Computed values

Formula  Case  Method  Remark  Activation energy of diffusion [eV]
excess carbon atom in a-Ti₃₅Si₂₂N₄₃  mean over cells, without zero-point energy  RPBE on rescaled r2SCAN geometries  not checked against measurements; a most stable site has a host atom moved to another place, and a lower one may have been missed; a site's energy may be too low, if the glass itself settled; a cell of the glass isn't fully settled; the settled glass's own saddles weren't calculated, which makes the barrier unsure; for H in metallic glasses such barriers are mostly above the measured ones; a learned potential made the glass  2.47
excess oxygen atom in a-Ta₅₀N₃₂O₁₈  in one cell, at the highest saddle of the easiest endless path, with nearby atoms Ta 1.93, Ta 1.97, Ta 2.30, Ta 2.41 Å away, without zero-point energy  RPBE on rescaled r2SCAN geometries  not checked against measurements; the glass itself settled at a site, which makes this unsure; a most stable site has a host atom moved to another place, and a lower one may have been missed; the chain of hops may not join up in DFT; exchange with the host's own atoms wasn't searched, and may be easier; for H in metallic glasses such barriers are mostly above the measured ones; a learned potential made the glass  1.72